Calculated properties

Crystal, Space group, Method, Energy spacing of the two uppermost valence bands [eV]
Rb3Sm2HoTe6, C2/m, r2SCAN+rVV10, 0.00
H3OVF6, "P-1, #2", r2SCAN+rVV10, 0.01
SrKBO3, "P63/mmc, #194", r²SCAN, 0.00
TlAtBr2, "R-3m, #166", r2SCAN+rVV10, 0.00
C8H4F4N2O, "P-1, #2", r2SCAN+rVV10, 0.00
ordered LiTa0.5Nb0.5OsSi, "P-4m2, #115", r²SCAN, 0.01
Ba7TiB6O18, "R-3, #148", r²SCAN, 0.00
CaMgSc4O8, R3m, r²SCAN, 0.04
cubic double perovskite TaScPb2O6, -, r²SCAN, 0.02
Mg3Hf2TiN6, C2/m, r²SCAN, 0.00
CuSr2O2Br, "R-3m, #166", r²SCAN, 0.05
ordered Cs0.5K0.5BrF, "I4mm, #107", r2SCAN+rVV10, 0.06